Computed values

Crystal & Symmetry & Theory & Remark & ΔE_mix vs. Pmm2 Y4Co3Ga and Pmm2 Y4Ni3Ga [meV per atom] \\
\hline
GaNiCo2Y4 & Pmm2, No. 25 & HSE06 hybrid DFT & doubtful: it includes the strain energy of another functional's geometry & 139.8 \\